Simulation summary

At the HSE06 level, AsBaBiF5PbTl (space group P3m1, trigonal) shows a computed band gap of 0.0 eV.
According to DD-r2SCANH, sodium trisulfide (space group Cmcm, orthorhombic) has a computed band gap of 2.6 eV.